TaCs2Br6(110) surface [Fm-3m, #225], slab thickness = 11.3 Å by r2SCAN+SOC (remark: doubtful: it includes the strain energy of another functional's geometry) => γ_surf 0.1 J m-2
InSc5N6 [Pmmm, #47], neutral scandium vacancy (site 2 of 3), 48-atom cell, μi = μi(pure element) by SCAN+rVV10 (remark: doubtful: it includes the strain energy of another functional's geometry) => formation energy E_f 10.0 eV